Simulation summary

MnO(OH) (space group Pc)
functional: r2SCAN
density: 4.46 g/cm3
energy above the convex hull of competing phases: 28 meV atom⁻¹
cohesion energy: 4.49 eV per atom
experiment: MnO(OH) (manganite (γ), P21/c): density = 4.3 g/cm³

Mn₂O₃ (space group C2/c)
functional: r2SCAN+U+rVV10
density: 5.07 g/cm3
experiment: Mn2O3 (Ia-3): density = 4.82 g/cm³ (specific gravity)

TaFeBa₂O₆ (space group Fm3̄m)
functional: r2SCAN+U
density: 7.54 g/cm3
energy above the convex hull of competing phases: -51 meV atom⁻¹

Ta3Co7B2 (space group R-3m)
functional: PBE
density: 11.99 g/cm3
energy above the convex hull of competing phases: 46 meV atom⁻¹
cohesion energy: 6.36 eV per atom
Fermi-level density of states: 0.75 per eV per atom

Cs3Li3As2 (space group P-3m1)
functional: r2SCAN
density: 3.32 g/cm3
energy above the convex hull of competing phases: 128 meV atom⁻¹
cohesion energy: 2.08 eV per atom

MoWCl₆ (space group P1)
functional: r2SCAN+rVV10
density: 4.58 g/cm3
energy above the convex hull of competing phases: 8 meV atom⁻¹
cohesion energy: 3.93 eV per atom

TiCsF₄ (space group P4/nmm)
functional: r2SCAN
density: 4.14 g/cm3
energy above the convex hull of competing phases: -34 meV atom⁻¹
cohesion energy: 5.01 eV per atom

Lu2Fe17 (space group R-3m)
functional: r2SCAN
density: 8.44 g/cm3
energy above the convex hull of competing phases: 29 meV atom⁻¹
cohesion energy: 4.64 eV per atom
Fermi-level density of states: 0.46 per eV per atom
experiment: Lu2Fe17 (Th2Ni17 type, P63/mmc): density = 8.535 g/cm³ (X-ray density)

AlNiLi₂O₄ (space group P2/m)
functional: r2SCAN+U
density: 4.14 g/cm3
energy above the convex hull of competing phases: -2 meV atom⁻¹

CrLuB₄ (space group Cmmm), spin polarisation off
functional: r2SCAN
density: 8.04 g/cm3
cohesion energy: 6.12 eV per atom
Fermi-level density of states: 0.059 per eV per atom

CoZr₃ (space group Cmcm)
functional: PBE
density: 6.96 g/cm3
energy above the convex hull of competing phases: -19 meV atom⁻¹
cohesion energy: 6.12 eV per atom
Fermi-level density of states: 1.28 per eV per atom
experiment: density = 7.07 g/cm³ (PuBr3 (BRe3) type)

Cd₂TlSbTe₄ (space group R3̄m)
functional: r2SCAN+rVV10
density: 6.38 g/cm3
cohesion energy: 2.56 eV per atom

TlAg6Se3 (space group P63/m)
functional: PBE
density: 8.01 g/cm3
energy above the convex hull of competing phases: 10 meV atom⁻¹
cohesion energy: 2.62 eV per atom
Fermi-level density of states: 0.21 per eV per atom

γ-PdCl₂
functional: r2SCAN+rVV10
density: 4.53 g/cm3
cohesion energy: 3.07 eV per atom
experiment: PdCl2 (phase not stated): cohesive energy = 2.83 eV per atom (heats of formation); PdCl2 (rhombic, Pnnm): density = 4 g/cm³

Ti₃La₂O₉ (space group Cmmm)
functional: r2SCAN
density: 5.35 g/cm3
energy above the convex hull of competing phases: 39 meV atom⁻¹
cohesion energy: 6.93 eV per atom

Nb₂HfSr₃O₉ (space group C2/c)
functional: r2SCAN
density: 6.41 g/cm3
energy above the convex hull of competing phases: 25 meV atom⁻¹
cohesion energy: 6.60 eV per atom
Fermi-level density of states: 0.15 per eV per atom